Computed values

Crystal & Symmetry & System & Theory & Magnetic moment of the vanadium atom on the lattice site closest to the fault [μB] & Local magnetic moment on V in the bulk-like region away from the fault [μB] \\
\hline
Ag & Fm-3m & V on Ag's site at the intrinsic stacking fault on (111) & DFT-r2SCAN & 2.91 & 2.89 \\
gold (Au) & Fm-3m, no. 225 & substitutional V on the Au site at the maximum of the generalized stacking fault energy (GSFE) curve for 1/6[11-2] slip on the (111) plane & DFT-r2SCAN & 2.54 & 2.53 \\